r²SCAN+rVV10 predicts that a (0001)-oriented surface of BaLa2O2N (P-3m1, #164) has a work function of 2.90 eV.
rev-vdW-DF2 gives HgC12F23 (P-1, #2) a mass density of 2.45 g/cm3 and a decomposition energy (negative if stable) of 396 meV/atom.
HSE06 hybrid DFT gives NiGeS (Pca21, #29) a computed lowest direct bandgap of 0.57 eV and a computed band gap with SOC of 0.38 eV.
r2SCAN meta-GGA predicts that ordered Mg1.5Cd0.5ZnAs2 (P42mc, #105) has a computed lowest direct bandgap of 0.77 eV.
r2SCAN meta-GGA gives RuAsP (P212121, #19) an average volume per atom of 15.7 Å^3/atom.
r2SCAN meta-GGA predicts that YIr3 (P63/mmc, #194) has a mass density of 15.78 g/cm3, a decomposition energy (negative if stable) of 1 meV/atom, an atomisation energy per atom of 7.01 eV atom⁻¹ and a D(EF) of 0.77 per eV per atom.
the study of adsorption in HSE06+D4 (starting from r²SCAN's structures) gives a (121)-oriented surface of Pd4Sb (I4/m, #87) an energy of adsorption of hydrogen from D4-corrected HSE06 of -0.78 eV, an energy of adsorption of sulfur from D4-corrected HSE06 of -1.41 eV and an E_ads(H) − E_ads(S) (HSE06+D4) of 0.62 eV.
r2SCAN meta-GGA gives Nb4FeOs3Sb4 (P-43m) a G of 81 GPa and an E-modulus of 212 GPa.
HSE06 hybrid DFT gives SiPN3 (Cc, #9) a computed bandgap of 5.75 eV.
r²SCAN+rVV10 predicts that Ni2SnI6 (R3m, #160) has an average volume per atom of 33.0 Å^3/atom.
DFT (PBEsol) gives Hf2V2C3As (P63/mmc, #194) a bulk modulus B0 of 231 GPa.
r²SCAN+rVV10 predicts that AgAlSn2S4 (P21/c, #14) has a formation energy of -0.67 eV atom⁻¹.